{"compound": "orthorhombic Mg3PdPt", "space_group": "Cmcm", "method": "DFT-r2SCAN", "color coordinate L*": 85, "a* value": 2, "b* value": 13, "C*ab": 13}
{"compound": "tetragonal Sr2RhZn3Ge4", "space_group": "P-4m2", "method": "DFT-r2SCAN", "color coordinate L*": 75, "a* value": 4, "b* value": -5, "C*ab": 6}
{"compound": "La2Ga2Sn", "space_group": "P4/mbm", "method": "DFT-r2SCAN", "color coordinate L*": 80, "a* value": 1, "b* value": 2, "C*ab": 2}
{"compound": "monoclinic Zr5N2", "space_group": "C2/c", "method": "DFT-r2SCAN", "color coordinate L*": 74, "a* value": 2, "b* value": 2, "C*ab": 3}
{"compound": "Y2Co2Zn", "space_group": "Immm", "method": "DFT-r2SCAN", "color coordinate L*": 77, "a* value": 2, "b* value": -1, "C*ab": 3}
{"compound": "cubic NbV4W", "space_group": "F-43m", "method": "DFT-r2SCAN", "color coordinate L*": 84, "a* value": -3, "b* value": 4, "C*ab": 5}
{"compound": "hexagonal La3Pd2In3", "space_group": "P-62m", "method": "DFT-r2SCAN", "color coordinate L*": 77, "a* value": -2, "b* value": 8, "C*ab": 8}
{"compound": "L12 ScIr3", "space_group": "Pm-3m", "method": "DFT-r2SCAN", "color coordinate L*": 86, "a* value": -7, "b* value": 12, "C*ab": 14}
{"compound": "hexagonal CaYAl", "space_group": "P6_3/mmc", "method": "DFT-r2SCAN", "color coordinate L*": 78, "a* value": 2, "b* value": 10, "C*ab": 11}
{"compound": "tetragonal Hf6AlSn", "space_group": "P4/mmm", "method": "DFT-r2SCAN", "color coordinate L*": 80, "a* value": 2, "b* value": 3, "C*ab": 3}
{"compound": "monoclinic Mg6Ag5Ge", "space_group": "P2/m", "method": "DFT-r2SCAN", "color coordinate L*": 91, "a* value": 0.00, "b* value": 1, "C*ab": 1}
{"compound": "monoclinic Th2OsAg", "space_group": "P2_1/m", "method": "DFT-r2SCAN", "color coordinate L*": 78, "a* value": 1, "b* value": 0.00, "C*ab": 1}